Q: What does r²SCAN give for C_O near the a-Al2O3/a-InGaZnO4 interface (0.1 Å from interface 2 on the amorphous InGaZnO4 side) (remark: one site in one model; one charge is only metastable; the glass itself may hold the carrier; includes a wider rearrangement of the stack; an unsure charge correction; its depth differs with its charge; the same calculation in HSE06 missed its lab check)?
A: The transition level above valence band of amorphous InGaZnO4 (+6/+4) is 1.69 eV, the transition level above valence band of amorphous InGaZnO4 (+4/+3) is 2.45 eV, the transition level above valence band of amorphous InGaZnO4 (+4/0) is 1.83 eV, the transition level above valence band of amorphous InGaZnO4 (+3/+2) is 1.77 eV and the transition level above valence band of amorphous InGaZnO4 (+2/+1) is 1.78 eV.